crystal; space group; case; functional; remark; result
cubic Tl4SbBi3; P-43m; -; DFT-HSE06; -; K_0 32 GPa
cubic TiMo2; Fd-3m; -; OFR2; -; calculated electronic band gap 0.00 eV
rhombohedral SrAlGaB2O7; R3; +3% biaxial strain in the (0001) plane; DFT-HSE06; -; "calculated direct band gap 5.966 eV; strain energy E_s 14.95 meV atom⁻¹; avg. in-plane stress (+ = tension) 5.552 GPa"
Lu2Nb2S3O5; P1; -; DFT-r2SCAN; doubtful: the cell and its end members may not have kept one structure; energy relative to the composition-weighted average of LuNbO4 and LuNbS4 in their C2/c forms 117.6 meV atom⁻¹